DFT results

| compound | symmetry | system | theory | remark | E_vac − E_VBM [eV] | measured |
|---|---|---|---|---|---|---|
| (100) ordered Ga₀.₂Al₀.₈P₀.₈As₀.₂ surface | Imm2, orthorhombic | 3.9 Å thin film | TASK | - | 6.23 | - |
| (010) ScSbTe₃ surface | Pnma, orthorhombic | 8.4 Å thin film | GGA-PBEsol | - | 4.85 | - |
| (100) HgRb₂GeSe₄ surface | I-4, tetragonal | 7.7 Å thin film | mBEEF | - | 5.49 | - |
| CaScAuTe3 | P21/m | (001) surface, 9.6 Å film | GGA-PBEsol | - | 4.71 | - |
| W4MoS6Te4 | Cm | sheet, 1 layer | HSE06+D3(BJ) | doubtful | 5.19 | - |
| Ba5SSe4 | Immm | (100) surface, 9.2 Å film | r²SCAN | - | 4.08 | - |
| (100) HgTl₂Br₄ surface | C2/m, monoclinic | 11.8 Å thin film | HSE | - | 6.38 | - |
| ordered WS₁.₄Se₀.₆ | - | Te at the S position (site 3 of 7) in a sheet, on 1 of 14 sublattice sites | TASK | doubtful | 5.48 | - |
| HgTeCl | P-1 | sheet, 2 layers | mBEEF | - | 5.74 | - |
| Ga₅InSe₅S | Cm, monoclinic | 2D sheet, 1L nanosheet | HSE06+D3 | doubtful | 6.31 | - |
| ordered Sn₀.₅Ge₀.₅S₀.₇₅Se₁.₂₅ | Pm, monoclinic | 2D sheet, 1L nanosheet | PBEsol+D3 | doubtful | 6.12 | - |
| MgHgO2 | C2/c | (001) surface, 8.0 Å film | GGA-PBEsol | - | 5.84 | - |
| (11-20) Ga₃NPSb surface | P3m1, trigonal | 7.5 Å thin film | r²SCAN | - | 4.97 | - |
| CrI3 | R-3 | sheet, 2 layers | vdW-DF2 | - | 5.79 | - |
| Sr2VN3 | C2/c | (001) surface, 6.1 Å film | GGA-PBEsol | - | 3.81 | - |
| (110) anatase TiO₂ surface | I4₁/amd, tetragonal | 5.3 Å thin film | WC | - | 7.23 | TiO2 (anatase, I41/amd): ionisation energy 7.3 eV (valence band maximum relative to vacuum) |